Simulation summary

| Compound | Symmetry | measured | Theory | Result |
|---|---|---|---|---|
| Ga4PN3 | P-43m | - | revPBE+D3(BJ) | volume 13.5 Å^3/atom |
| cubic perovskite yttrium orthoaluminate | - | YAlO3 (perovskite, Pnma): density 5.37 g/cm³ (single crystal) | DFT (PBEsol) | ρ 5.469 g/cm3; mean distance to the closest neighbouring atom 1.991 Å; lattice parameter along the a axis 3.678 Å; ⟨dNN⟩ (Y site, 12-fold coordination) 2.601 Å |